Calculated properties

Within HSE12s, Pt10SiGe [P-1, no. 2] is found to have a calculated E_gap of 0.00 eV.